| crystal | space group | system | method | remark | result | experiment |
|---|---|---|---|---|---|---|
| intermetallic KIn₃ | Fm-3m | - | RPBE | - | formation enthalpy -0.01 eV/atom | - |
| hexagonal close-packed titanium | - | (0001) facet, 4.6 Å film | RPBE | doubtful: it includes the strain energy of another functional's geometry | E_surf 1.76 J m-2 | Ti (P63/mmc): mean surface energy = 1.7 J/m² |
| Fe5Rh4Co | P4/m | Pt substituting for Fe (8-fold site), 20% Pt | PBEsol | doubtful: the average over energy may be far from the value at the Fermi level itself, and can even change the other way | DOS near EF (about ±0.4 eV) 1.029 states/eV per atom; spin polarization ratio near the Fermi energy -21.56 % | - |
| Cd₂SeTe | P3m1 | (11-20) facet, 4.5 Å film | LDA | - | E_vac − E_VBM 5.80 eV | - |
| CdHgTe2 | P3m1 | (11-20) surface, 9.2 Å film | B3LYP+D4 | - | theoretical Eg 2.17 eV | - |
| GeSi₃C₃Sn | P3m1 | neutral vacancy on the Si sublattice (next to 4 C), 32-atom cell, from the pure elements | RPBE | doubtful: it includes the strain energy of another functional's geometry | E_form 3.67 eV | - |
| wurtzite aluminium arsenide | - | - | HSE03 | - | theoretical smallest valence-to-conduction band gap at the same k-point 2.338 eV | AlAs (zincblende, F-43m): smallest direct gap = 2.95 eV (300 K) |
| BaNbO₃ (barium niobium oxide) | R-3m | - | RPBE | - | DOS near EF (about ±0.4 eV) 0.261 states/eV per atom | - |
| Sc2GaAlN4 | P3m1 | - | PBEsol | - | formation enthalpy -1.36 eV/atom | - |
| MgZn₃O₄ (magnesium zinc oxide) | P-43m | Cu replacing Zn, 1 in 12 | BLYP+D3 | - | total spin moment ms of the cell 1 μ_B; maximum site-projected spin moment 0.550 μ_B | - |
| ZnCd2Hg3S3Te3 | Cm | (010) surface, 19.5 Å film | r2SCAN | - | E_surf 0.21 J m-2 | - |
| CdZnO₂ (cadmium zinc oxide) | P3m1 | neutral vacancy on the Zn sublattice (site 3 of 3), 36-atom cell | PBE | - | average outward displacement of the defect's nearest neighbors 0.548 Å; maximum host-atom displacement 0.683 Å | - |
| intermetallic PtPd₂ | P-3m1 | Pb replacing Pt, 25% Pb | PBEsol | - | lattice constant a 2.800 Å; unit cell dimension c 6.753 Å; avg. dopant–NN distance (12 neighbors) 2.805 Å; relative change in volume per atom 4.251 % | - |
| Ga3Al3AsP5 | Cm | - | PBE+D3(BJ) | doubtful: it includes the strain energy of another functional's geometry | mixing enthalpy with respect to P1 GaAlAs₂ and P1 GaAlP₂ 3.850 meV atom⁻¹ | - |
| Li3PSeS3 | Cm | Br substituting for Se, 1 in 8 | PBEsol+D3 | - | total spin moment ms of the cell 1 μ_B; maximum site-projected spin moment 0.385 μ_B | - |
| L21 TiCo₂Mn | - | (110) facet, 4.1 Å film | r2SCAN | doubtful | theoretical Eg 0.00 eV | - |
| BST 50/50 | I4mm | Ni replacing Ti, 1 in 6 | HSE06 | - | theoretical energy separation between the highest filled and lowest empty states 0.991 eV | - |
| Co₂NiSi₆ (cobalt nickel silicide) | P-3m1 | - | PBE | - | lattice constant a 3.808 Å; unit cell dimension c 9.273 Å | - |
| intermetallic LaAgAl₃ | I4mm | Si replacing Al (5-fold site), 1 in 27 | PBE | doubtful | ΔE_sub -0.14 eV | - |
| nevskite (bismuth monoselenide) | - | Sb replacing Bi (site 1 of 3), 1 in 18 | rev-vdW-DF2 | - | ΔE_sub 0.01 eV | - |
| LiNbO3-type magnesium metasilicate | - | (11-20) facet, 9.8 Å film | PBEsol | - | E_vac − E_VBM 6.75 eV | - |
| Zr₃TiN₂ (zirconium titanium nitride) | Amm2 | - | r2SCAN | - | DOS near EF (about ±0.2 eV) 0.462 states/eV per atom | - |
| Ge2BiSbTe2Se3 | Cm | - | PBEsol | - | theoretical Eg 0.00 eV | - |
| rutile-type chromium(IV) oxide | - | (001) facet, 7.2 Å film | PBEsol | - | magnetic moment per atom 0.67 Bohr magnetons per atom | - |
| intermetallic ZrTiCu₂ | Cm | Ag replacing Ti (6-fold site), 25% Ag | PBEsol | - | DOS near EF (about ±0.4 eV) 0.960 states/eV per atom | - |
| intermetallic RuIrCo | P3m1 | (11-20) facet, 5.3 Å film | LDA | - | ⟨dNN⟩ 2.394 Å; slab thickness between the outermost nuclei 3.679 Å; shortest interatomic distance d_min 2.345 Å | - |
| intermetallic WMo | Cmmm | (010) facet, 11.1 Å film | EAM (force field) | - | E_surf 2.38 J m-2 | - |
| intermetallic CaGa₂ | - | (10-10)-oriented slab, about 8 Å thick | PBEsol | - | E_vac − EF 4.54 eV | - |
| NaLiH2 | P4/mmm | - | PBE | - | maximum zone-centre vibrational frequency of the computational cell 1012 1/cm | - |
| RhCo | P-6m2 | - | PBEsol | without LO-TO splitting | highest Γ-point phonon frequency 281 1/cm | - |
| Sb₆SSe₂Te₆ | Cm | - | r2SCAN+D3(BJ) | - | hole effective mass mh* harmonically averaged over directions 0.088 m_e | - |
| NbSnS₃Se | P3m1 | Cl replacing S (site 1 of 3), 8.33% Cl | PBE+D3(BJ) | - | lattice constant a 3.586 Å; unit cell dimension c 11.66 Å; avg. dopant–NN distance (3 neighbors) 2.726 Å; relative change in volume per atom 2.500 % | - |